DFT results

Ba3Ti3O8 [P-1, No. 2] / r2SCAN+U with the gap of HSE06, with independent particles / extinction coefficient k of the film at 365 nm 0.11 / index of refraction of the film at 365 nm 2.08
ordered W0.5Mo0.5C [P-6m2, No. 187] / r2SCAN, with independent particles / extinction coefficient k of the film at 365 nm 3.00 / index of refraction of the film at 365 nm 4.15